First-principles data

| formula | symmetry | system | method | remark | result |
|---|---|---|---|---|---|
| WMo2 | C2/m | - | PBEsol | - | near-Fermi-level density of states (DOS, window half-width ≈ 0.4 eV) 0.576 states/eV per atom |
| Si3C | P-4m2 | neutral C_Si center (next to 2 C), 32-atom simulation cell, +1.2% equibiaxial strain parallel to (001) | LAK | - | near-Fermi-level density of states (DOS, window half-width ≈ 0.4 eV) 0.082 states/eV per atom |
| Hf2CN | R-3m | Ti_Hf center, dopant: Ti, 7.14% | rSCAN | - | near-Fermi-level density of states (DOS, window half-width ≈ 0.4 eV) 0.219 states/eV per atom |
| Ti3MoAl8 | Imm2 | neutral O_i center, 24-atom supercell | PBEsol | - | near-Fermi-level density of states (DOS, window half-width ≈ 0.4 eV) 0.576 states/eV per atom |
| Hf5C2N3 | C2/m | B_N center (site 1 of 2), substituted fraction x = 1/9 | PBE | - | near-Fermi-level density of states (DOS, window half-width ≈ 0.4 eV) 0.220 states/eV per atom |
| Mg3ZnN | R-3m | neutral C_i center, 40-atom supercell | LDA | - | near-Fermi-level density of states (DOS, window half-width ≈ 0.4 eV) 0.312 states/eV per atom |
| PtNiTe2 | R3m | +1% biaxial strain in the (0001) plane | LDA | - | near-Fermi-level density of states (DOS, window half-width ≈ 0.4 eV) 0.530 states/eV per atom |
| Nb4CN3 | Fmm2 | - | PBE | - | near-Fermi-level density of states (DOS, window half-width ≈ 0.4 eV) 0.349 states/eV per atom |
| TiSi2 (titanium disilicide) | P21/m | - | PBE | - | near-Fermi-level density of states (DOS, window half-width ≈ 0.4 eV) 0.281 states/eV per atom |
| HfZr2Ti2N5 | Cm | - | PBE | - | near-Fermi-level density of states (DOS, window half-width ≈ 0.4 eV) 0.378 states/eV per atom |
| CoNi3Si2 | Pmc21 | Ge_Si center (next to 4 Co and 6 Ni), substituted fraction x = 1/8 | LDA | - | near-Fermi-level density of states (DOS, window half-width ≈ 0.4 eV) 0.527 states/eV per atom |
| Ti5RuAl10 | P4mm | Hf_Ti center (site 3 of 5), dopant: Hf, 20% | PBEsol | - | near-Fermi-level density of states (DOS, window half-width ≈ 0.4 eV) 0.513 states/eV per atom |
| Li4Mg8Ga3Ag | Pm-3m | - | PBE+D3(BJ) | - | near-Fermi-level density of states (DOS, window half-width ≈ 0.4 eV) 0.239 states/eV per atom |
| A15 V3Sn | - | - | PBE | doubtful | near-Fermi-level density of states (DOS, window half-width ≈ 0.4 eV) 1.226 states/eV per atom |
| PtNiSi | P3m1 | neutral v_Ni center (13-fold site), 24-atom supercell | PBE | - | near-Fermi-level density of states (DOS, window half-width ≈ 0.4 eV) 0.366 states/eV per atom |
| NbNiSi | F-43m | - | rVV10 | doubtful | near-Fermi-level density of states (DOS, window half-width ≈ 0.4 eV) 0.837 states/eV per atom |
| WMoIrCo5 | Amm2 | - | PBEsol | - | near-Fermi-level density of states (DOS, window half-width ≈ 0.4 eV) 0.864 states/eV per atom; spin polarization P close to the Fermi level -1.00 %; maximum local spin moment 0.514 μB |
| CuC2N2S2 | P-1 | neutral v_S center, 28-atom supercell | r2SCAN+D3(BJ) | - | near-Fermi-level density of states (DOS, window half-width ≈ 0.4 eV) 0.268 states/eV per atom |
| TaNbC | P3m1 | Hf_Nb center, dopant: Hf, 25% | LDA | - | near-Fermi-level density of states (DOS, window half-width ≈ 0.4 eV) 0.449 states/eV per atom |
| AuBeSb | Cmc21 | - | MS2 | - | near-Fermi-level density of states (DOS, window half-width ≈ 0.4 eV) 0.161 states/eV per atom |
| A15 triniobium germanide | - | - | WC | doubtful | near-Fermi-level density of states (DOS, window half-width ≈ 0.4 eV) 1.033 states/eV per atom |
| alpha-diplatinum silicide | - | Al_Si center, substituted fraction x = 1/8 | PBEsol | - | near-Fermi-level density of states (DOS, window half-width ≈ 0.4 eV) 0.283 states/eV per atom |
| BeTiB | P-6m2 | neutral Ti-on-Be antisite, 24-atom cell | PBEsol | - | near-Fermi-level density of states (DOS, window half-width ≈ 0.4 eV) 0.353 states/eV per atom |
| Cr3Si-type trimolybdenum silicide | - | - | PBEsol | - | near-Fermi-level density of states (DOS, window half-width ≈ 0.4 eV) 0.505 states/eV per atom |